Calculated properties

SrHg2Si2 (Imm2), +1.2% biaxial strain in the (001) plane; SevenNet-l3i5 (machine-learned potential); volume 24 Å³ per atom
TiVP4O14 (P1), -1% biaxial strain in the (001) plane; PBE; volume 13 Å³ per atom